DFT results

monoclinic Hg2AtBr3 (space group #8) / r2SCAN+D4 (remark: doubtful: it includes the strain energy of another functional's geometry) / energy of mixing from HgAt2 and HgBr2 in the Cmc21 structure: 2.210 meV/atom